Simulation summary

Ni3Ag3GaBi [Pmm2] | DFT-PBE | ΔEf: 0.1 eV atom⁻¹